bare Cu(111) versus methylated amorphous SiO2 (a model of SiOCH), with 2.8 Si-CH3 and 1.4 OH per nm², initial uptake of RuO4 after the inhibitor methanesulfonic acid (100 Pa; a full layer wherever it stays), precursor partial pressure 10 Pa by transition-state theory on rev-vdW-DF2//r2SCAN+rVV10 (no better than guessing on published processes) (remark: this method missed its lab check on sticking probabilities; first steps on ideal surfaces, not a film's selectivity; one patch of a glass that a learned potential made; the slab may have a lower form; this approach missed its lab check on selectivity; uptake on Cu(111) is rough; uptake on SiOCH may be too low) => base-10 logarithm of the uptake rate on Cu(111) relative to SiOCH at 150 °C -0.6